Within EAM (force field), a (001)-oriented surface of Ni (nickel) (8.7 Å slab) is found to have a surface energy of 1.88 J/m2. In experiments on Ni (Fm-3m), the mean surface energy is 2.28 J/m².